Computed values

- monoclinic PtTaSe₄ in P2/m: r2SCAN electronic DOS in a window of about ±0.2 eV centered on the Fermi energy 0.511 states/eV per atom
- tetragonal Cr₂ScGe₂ in I4/mmm: r2SCAN electronic DOS in a window of about ±0.2 eV centered on the Fermi energy 0.395 states/eV per atom, maximum spin magnetic moment on a single atom 3.267 μB
- monoclinic Al₆Cu in C2/m, under an applied pressure of 10 GPa: LDA (VWN) electronic DOS in a window of about ±0.2 eV centered on the Fermi energy 0.319 states/eV per atom
- monoclinic ZnAgCu₃ in C2/c: r2SCAN electronic DOS in a window of about ±0.2 eV centered on the Fermi energy 0.267 states/eV per atom
- Cu3Ti-type SnCu₃, -1.2% uniaxial deformation along [010]: WC electronic DOS in a window of about ±0.2 eV centered on the Fermi energy 0.267 states/eV per atom
- hexagonal Pb₃Pd₂RuMg₃ in P-62m: r2SCAN electronic DOS in a window of about ±0.2 eV centered on the Fermi energy 0.448 states/eV per atom
- Co2PdFe4 in I4mm, +1.6% biaxial strain in the (110) plane, other dimensions held: HSE06 electronic DOS in a window of about ±0.2 eV centered on the Fermi energy 0.300 states/eV per atom, spin polarization near the Fermi level -30.12 %, maximum spin magnetic moment on a single atom 3.378 μB
- orthorhombic Ni₂C in Pnnm: v2-sregTM electronic DOS in a window of about ±0.2 eV centered on the Fermi energy 0.241 states/eV per atom
- tetragonal U₃Si₂C₂ in I4/mmm: PBEsol+SOC electronic DOS in a window of about ±0.2 eV centered on the Fermi energy 1.904 states/eV per atom, maximum spin magnetic moment on a single atom 1.081 μB, largest magnitude of the atomic orbital moment μL 0.588 μB
- corundum-type vanadium(III) oxide in R-3c, under an applied pressure of 3 GPa: r2SCAN electronic DOS in a window of about ±0.2 eV centered on the Fermi energy 0.524 states/eV per atom, spin polarization near the Fermi level 100 %, maximum spin magnetic moment on a single atom 1.901 μB [experimental value: V2O3 (R-3c) at ambient pressure: ordered moment 1.2 μB (for V)]
- Hf4C3Se in Cmmm: PBEsol electronic DOS in a window of about ±0.2 eV centered on the Fermi energy 0.248 states/eV per atom, G_VRH 138.1 GPa, modulus of elasticity (Hill average) 340.8 GPa, Hill-averaged Poisson ratio 0.234, aggregate compressional wave velocity VP 5.662 km s⁻¹, polycrystalline transverse sound velocity 3.338 km s⁻¹
- hexagonal MoTaN₂ in P-6m2: LDA electronic DOS in a window of about ±0.2 eV centered on the Fermi energy 0.458 states/eV per atom, average band velocity magnitude at EF 4.788 10⁵ m/s